At the r²SCAN+rVV10 level, interstitial Mg in Ga4SnSb2Te (I-42m) shows a change in total magnetization of the cell upon insertion of one Mg atom of 0.00 Bohr magnetons.